Calculated properties

1. α-cristobalite SiO2(101) with 4.9 single silanols per nm², reaction O-SiHCl2* + O3 → O-SiCl2(OOOH)* (oxidant's insertion; following O-H* + SiHCl3 → O-SiHCl2* + HCl; the grafted Si is bonded to one O of the surface), 1.63 nm² cell: transition-state theory on r2SCAN+rVV10 (remark: not checked against measurements; one determinant describes ozone poorly) log10 of the rate constant of crossing the barrier in s⁻¹ (from the adsorbed state, 300 °C) 8.9, log10 of the rate constant of crossing the barrier in s⁻¹ (from the adsorbed state, 400 °C) 9.4